{"formula": "La2PtAgZn4", "sg": "Amm2", "xc": "DFT (r2SCAN)", "resistivity ρ at 300 K [uOhm cm]": 51}
{"formula": "Co4AgNb", "sg": "F-43m, no. 216", "case": "on the lattice of NbAgCu4", "xc": "DFT (r2SCAN)", "remark": "doubtful", "lowest optical phonon frequency at Γ (imaginary shown as negative) [cm-1]": -144.7}
{"formula": "TaAgTe3", "sg": "Cmcm, no. 63", "xc": "DFT (PBEsol)", "remark": "without LO-TO splitting", "highest optical phonon frequency at Γ [cm-1]": 206}
{"formula": "In2Pt3Sr", "sg": "P6/mmm, no. 191", "xc": "hybrid DFT (HSE06)", "average DOS within approximately ±0.2 eV of the Fermi level [states/eV per atom]": 0.275, "GH [GPa]": 57.62, "Young's modulus E in the Hill approximation [GPa]": 148.2, "elastic constant C11 [GPa]": 175.2, "elastic constant C12 [GPa]": 58.79, "elastic constant C13 [GPa]": 83.26}
{"formula": "La2Rh", "sg": "R-3m", "xc": "PET-OMat-S (machine-learned potential)", "atomic volume [Å³ per atom]": 33}
{"formula": "CuCsPo", "sg": "P4/nmm, no. 129", "xc": "hybrid DFT (HSE06)", "calculated electronic band gap [eV]": 1.0}
{"formula": "InLaCa2N", "sg": "P4/mmm, no. 123", "xc": "DFT (PBEsol)", "average DOS within approximately ±0.2 eV of the Fermi level [states/eV per atom]": 0.968, "GH [GPa]": 35.79, "Young's modulus E in the Hill approximation [GPa]": 89.02, "elastic constant C11 [GPa]": 88.18, "elastic constant C12 [GPa]": 28.44, "elastic constant C13 [GPa]": 45.84}
{"formula": "MnHf4", "sg": "I4/m, no. 87", "case": "on the lattice of Ta4Mn", "xc": "DFT (r2SCAN)", "lowest optical phonon frequency at Γ (imaginary shown as negative) [cm-1]": 51.81}
{"formula": "AlSrSiN3", "sg": "P2_1, no. 4", "xc": "HSE06+BSE", "binding energy of the lowest zero-momentum exciton [eV]": 0.384, "index of refraction n at a wavelength of 589 nm accounting for electron-hole attraction": 2.281}
{"formula": "CuTi6Te2", "sg": "P-62m, no. 189", "xc": "SCAN", "formation energy per atom [eV/atom]": -0.4}
{"formula": "Hf6CNO", "sg": "P312, no. 149", "xc": "vdW-DF-cx", "calculated electronic band gap [eV]": 0.0}
{"formula": "NbS", "sg": "P-6m2", "xc": "DFT (r2SCAN)", "lowest optical phonon frequency at Γ (imaginary shown as negative) [cm-1]": 351.0}